Calculated properties

According to r2SCAN, an O atom (bonded to 2 In and 1 Zn; 2.90 Å from the defect) at an O vacancy holding one H (charge +1; as H on metal; the missing O was bonded to 2 In, 1 Ga and 1 Zn; nearest metals Zn at 2.1 Å, Ga at 2.2 Å, In at 2.6 Å, In at 2.7 Å and Ga at 3.3 Å) in InGaZnO4 in a low-density amorphous state at 4.75 g/cm³ (remark: such values missed their lab check; a learned potential made the glass; the sign means little, as η is near 1) has an oxygen-17 quadrupolar coupling C_Q of 5.37 MHz and a quadrupole asymmetry parameter η of 0.98.